Computed values

crystal & case & method & remark & conversion energy ΔE$_{conv}$ [eV] \\
\hline
pristine α-Fe$_{2}$O$_{3}$(01$\bar{1}$2) & reaction Fe* + SiF4(g) → [1 Si in Fe's place, with 1 F adsorbed]* + FeF3(g) at a top Fe atom (originally bonded to 5 O), surface area of 1.35 nm² per cell & r2SCAN+rVV10 & not checked against measurements; a state may be metastable & 2.43 \\
bare bixbyite Sc2O3(111) & reaction Sc* + BCl3(g) → [1 B in Sc's place]* + ScCl3(g) at a top Sc atom (originally bonded to 5 O), 1.67 nm² cell & r2SCAN+rVV10 & not checked against measurements & 1.35 \\
bare CoO(100) & reaction Co* + ZrCl4(g) → [1 Zr in Co's place, with 2 Cl adsorbed]* + CoCl2(g) at a top Co atom (originally bonded to 5 O), 1.42 nm² cell & r2SCAN+rVV10 & not checked against measurements & -1.78 \\
bare (111) facet of bixbyite-structured Y$_{2}$O$_{3}$ & reaction Y* + In(CH3)3(g) → [1 In in Y's place]* + Y(CH3)3(g) at a top Y atom (originally bonded to 5 O), surface area of 1.94 nm² per cell & HSE06-D3(BJ)//r2SCAN+rVV10 & not checked against measurements & 5.30 \\